According to r2SCAN+rVV10, perovskite CaTiO3 with 1 Y_Ti and 1 Nb_Ti substitutions in 8 formula units (most favorable arrangement found, P1 symmetry, no external stress) (remark: not checked against measurements) has a mean Y–X distance (X = bonded atom) of 2.182 angstrom, a smallest nearest-neighbor distance around Y of 2.168 angstrom, an effective coordination number of Y of 6, a maximum atomic displacement of Y relative to its ideal position of 0.04 angstrom and a maximum atomic displacement of O relative to its ideal position of 0.74 angstrom.